Computed values

At the optB86b-vdW level, BaPt₃Zn₂ (Cmcm) shows a density of 11.83 g/cm³, an energy relative to competing phases of 157 meV atom⁻¹ and a N(EF) of 0.41 per eV per atom.
According to r²SCAN, Ra₃Pd₂S (Cmmm) has a density of 7.30 g/cm³, an energy relative to competing phases of 53 meV atom⁻¹, a cohesive energy of the solid of 3.62 eV atom⁻¹ and a N(EF) of 0.19 per eV per atom.
At the r²SCAN level, ordered PbTe₀.₅S₀.₅ (Pmn2₁) shows a density of 7.54 g/cm³, an energy relative to competing phases of 46 meV atom⁻¹ and a cohesive energy of the solid of 3.25 eV atom⁻¹.
According to r2SCAN+rVV10, rutile NbO₂ has a density of 5.90 g/cm³, an energy relative to competing phases of 51 meV atom⁻¹, a cohesive energy of the solid of 6.92 eV atom⁻¹ and a N(EF) of 0.48 per eV per atom. In the lab, it shows a density of 5.9 g/cm³ (rutile type). In the lab, NbO2 (tetragonal, I41/a) shows a cohesive energy of 6.9272 eV per atom (0 K).